Q³ α-cristobalite SiO$_2$(101) surface (4.9 SiOH nm⁻²), band of the bend of OH bonded to Si (mixed with the rock of CH3 bonded to N; the higher in wavenumber of 2 such; one mode per cell) at the reacting site after the step O-HfCl3* + MeNH2 → O-HfCl2(NHMe)* + HCl (earlier: HfCl4 binds at O-H and loses Cl as HCl), 1.6 nm² per periodic cell
functional: r2SCAN+rVV10
remark: the product may have lower forms
weight of the assigned motion in the band: 48 %